First-principles data

| Compound | Space group | Functional | Other spins edge below the valence band top [eV] | Other spins edge above the conduction band bottom [eV] |
|---|---|---|---|---|
| BrCrTe | P3m1 | r2SCAN+rVV10 | 0.47 | 1.01 |
| Cl$_{6}$K$_{3}$Ni | P4/mnc | r2SCAN+U+rVV10 | 0.17 | 1.79 |
| Ba$_{3}$Ga$_{2}$InO$_{8}$ | C2/m | r²SCAN | 0.02 | 2.37 |
| BaPuBr6 | R-3 | r2SCAN+U | 0.13 | 1.21 |
| EuLuCuS3 | Cmcm | r²SCAN | 1.31 | 0.01 |
| NaEuTiNbO6F | Imma | r²SCAN | 0.05 | 2.87 |
| Fe$_{2}$O$_{24}$P$_{6}$TeTi$_{3}$ | P1 | r2SCAN+U | 1.97 | 0.16 |
| C$_{2}$H$_{8}$Cl$_{2}$N$_{4}$NiS$_{2}$ | Cc | r2SCAN+rVV10 | 0.28 | 2.22 |